Computed values

Cr1 Na4 O6 Sb1 in C2 | r2SCAN+U | CBM effective mass 0.52 mₑ
Ni2SeS in Cmm2 | r2SCAN meta-GGA | bulk modulus B 48 GPa
Hf2 K1 O12 P3 in R-3c | r2SCAN meta-GGA | calculated band gap 5.80 eV
Bi5 Cu1 S8 in C2 | r2SCAN meta-GGA | valence-band separation E_v1 − E_v2 0.44 eV